## LuGe$_2$ (#65)
rev-vdW-DF2 results
remark: doubtful: the cell isn't fully relaxed
N(E) within ~0.2 eV of E$_F$: 0.368 states/eV per atom

## GaN (P-6m2)
PBE results
formation enthalpy: 0.49 eV/atom
measured: GaN (P63mc): formation enthalpy = -160 kJ/mol

## Pt2TlS3 (P-3m1), +1.5% biaxial strain in the (0001) plane
SevenNet-l3i5 (machine-learned potential) results
E$_{strain}$: 3.049 meV/atom
mean in-plane normal stress in the tension-positive convention: 1.391 GPa

## In (indium) (#229)
PBEsol results
density: 7.472 g cm⁻³
average nearest-neighbor distance: 3.212 Å
lattice parameter a: 3.709 Å
average distance from the In site to its 8 nearest neighbors: 3.212 Å
measured: In (distorted fcc, I4/mmm): density = 7.3 g/cm³

## Ba2TiPbO6 (Amm2)
r2SCAN+rVV10 results
formation enthalpy: -2.72 eV/atom

## Pb$_2$ZrSnO$_6$ (#123)
LDA results
remark: doubtful
orientationally averaged effective hole mass (harmonic average): 0.469 m0

## Ge$_{11}$C (#156), +1.6% equibiaxial strain in (0001)
GFN1-xTB (tight binding) results
mean atomic volume: 22.9 A^3/atom

## NbVSi$_2$ (#71)
PBEsol results
calculated E$_{gap}$: 0.00 eV

## Zr$_4$WC$_5$ (#166), uniaxial strain ∥ [0001]: +1.2%
PBEsol results
strain averaged over the two transverse directions: -0.300 %

## AgGaSeTe (#69)
PBEsol results
formation enthalpy: -0.16 eV/atom

## zinc-blende GaP (F-43m)
r2SCAN results
ν$_H$: 0.225
Vickers hardness H$_V$ from an empirical formula: 8.947 GPa
longitudinal sound velocity v$_l$ (polycrystalline): 6.362 km s⁻¹
polycrystalline transverse sound velocity: 3.790 km s⁻¹
Debye temperature (elastic): 458.1 K
measured: Poisson's ratio = 0.31 (single crystal), Knoop hardness = 9 GPa, longitudinal speed of sound = 6.32 km/s (298 K), transverse speed of sound = 3.75 km/s, Debye temperature = 446 K (300 K)

## Pt$_2$NCl (#77), +1.5% equibiaxial strain in (001)
PET-OMat-S (machine-learned potential) results
E$_{strain}$: 3.418 meV/atom
mean in-plane normal stress in the tension-positive convention: 1.660 GPa